## BaSrRe2O6 in Fm-3m, (111) surface
DFT-r2SCAN results
remark: may be polar
surface energy: 1.40 J/m2

## YAl3S6 in I4_1/amd, #141
r2SCAN+rVV10 results
formation energy: -1.45 eV/atom